At the HSE06+D3(BJ) level, a neutral Se vacancy (VSe) (site 2 of 3) in Hf4SSe3Te4 [Pm, #6] (24 atoms/cell) shows a DOS within ~0.4 eV of E_F of 0.218 states/eV per atom.
At the r²SCAN level, a Zr atom occupying a U lattice site (ZrU) in ReUB3 [P63/mmc, #194] (1/12 substitution) shows a DOS within ~0.4 eV of E_F of 0.621 states/eV per atom.
According to MS1, a La atom occupying a Sr lattice site (LaSr) in Ga2Ca2Sr [P4/mbm, #127] (1/6 substitution) has a DOS within ~0.4 eV of E_F of 0.761 states/eV per atom.
According to optPBE-vdW, a Co atom occupying a Pt lattice site (CoPt) (4-fold site) in ZnPt3Sr2Ge4 [P-4m2, #115] (x_Co = 16.7%) has a DOS within ~0.4 eV of E_F of 0.517 states/eV per atom.
At the OFR2 level, a neutral Ag-on-Ti antisite defect (AgTi) (next to 6 Ag and 8 Ti) in Ag4Ti3 [I4/mmm, #139] (35 atoms/cell) shows a DOS within ~0.4 eV of E_F of 0.696 states/eV per atom, a spin polarization ratio near the Fermi energy of 7.86 %, a net spin magnetic moment per cell of 5.109 μB and a largest local spin magnetic moment μ_spin of 0.660 μB.
At the DFT-LDA level, In substituting for Mo (next to 6 S) in TiMoS3Te [P3m1] (1 in 6) shows a DOS within ~0.4 eV of E_F of 0.536 states/eV per atom.
At the r2SCAN+SOC level, InPd2Sr [P63/mmc, #194] shows a DOS within ~0.4 eV of E_F of 0.447 states/eV per atom.
At the DFT-LDA level, a neutral In-on-La antisite defect (InLa) in Al4InZn3La2 [P-4m2, #115] (30 atoms/cell) shows a DOS within ~0.4 eV of E_F of 0.308 states/eV per atom.
At the rev-vdW-DF2 level, Cr3N [P312] shows a DOS within ~0.4 eV of E_F of 1.034 states/eV per atom.
In the lab, MnAl (τ, P4/mmm) shows an ordered moment of 1.94 μB (for Mn). At the GGA-PBEsol level, MnAl (manganese aluminum) [Pmma, #51] shows a DOS within ~0.4 eV of E_F of 0.662 states/eV per atom, a spin polarization ratio near the Fermi energy of -32.20 % and a largest local spin magnetic moment μ_spin of 2.293 μB.
According to HSE, PdBi2 [Pa-3, #205] has a DOS within ~0.4 eV of E_F of 0.370 states/eV per atom.
According to HSE, a 2D form of Ge4S6TeSe has a DOS within ~0.4 eV of E_F of 0.112 states/eV per atom.
At the r²SCAN level, a neutral W-on-Mo antisite defect (WMo) in MoW2Ge2Si4 [I4mm, #107] (36 atoms/cell) shows a DOS within ~0.4 eV of E_F of 0.137 states/eV per atom.
According to r2SCAN+rVV10, a neutral Fe-on-Ir antisite defect (FeIr) (site 3 of 7) in Ir13Fe3 [Amm2, #38] (32 atoms/cell) has a DOS within ~0.4 eV of E_F of 0.877 states/eV per atom, a spin polarization ratio near the Fermi energy of 0.95 %, a net spin magnetic moment per cell of 23.91 μB and a largest local spin magnetic moment μ_spin of 3.322 μB.
According to r²SCAN, Ir substituting for Co (site 2 of 8) in Co4Pd3 [P3m1] (12.5% Ir) has a DOS within ~0.4 eV of E_F of 0.891 states/eV per atom, a spin polarization ratio near the Fermi energy of -62.63 %, a net spin magnetic moment per cell of 16.77 μB and a largest local spin magnetic moment μ_spin of 2.249 μB.
At the HSE03 level, a Sn atom occupying a Si lattice site (SnSi) in Ni2ZrSi2 [I4/mmm, #139] (1/10 substitution) shows a DOS within ~0.4 eV of E_F of 0.408 states/eV per atom.
According to HSE12s, AuPd3La2As4 [P-4m2, #115] has a DOS within ~0.4 eV of E_F of 0.288 states/eV per atom.
According to r2SCAN+SOC, a Si atom occupying an Al lattice site (SiAl) (6-fold site) in Al7Mg2Ba3 [R-3m, #166] (1/28 substitution) has a DOS within ~0.4 eV of E_F of 0.423 states/eV per atom.
At the HSE level, F substituting for O (site 3 of 3) in CuInO3 [R3m] (1 in 21) shows a DOS within ~0.4 eV of E_F of 0.137 states/eV per atom.
At the HSE06+D3(BJ) level, a Br atom occupying a S lattice site (BrS) (site 2 of 3) in Ta2PtS6 [C2/m, #12] (1/18 substitution) shows a DOS within ~0.4 eV of E_F of 0.097 states/eV per atom.
According to optPBE-vdW, a neutral Ga vacancy (next to 1 Ga and 3 N) in Ga3AlNP3 [R3m] (32-atom cell) has a DOS within ~0.4 eV of E_F of 0.141 states/eV per atom.
According to HSE, a neutral O vacancy (VO) (next to 2 Pt and 1 Ru) in PtRuO4 [P21/c, #14] (24 atoms/cell) has a DOS within ~0.4 eV of E_F of 0.135 states/eV per atom.
At the rMS-RPBEl level, Y4AsSe3 [Pm-3m, #221] shows a DOS within ~0.4 eV of E_F of 0.440 states/eV per atom.
According to GGA-PBEsol, CuCoMo3Nb3 [R3, #146] has a DOS within ~0.4 eV of E_F of 1.092 states/eV per atom, a spin polarization ratio near the Fermi energy of 3.44 % and a largest local spin magnetic moment μ_spin of 0.764 μB.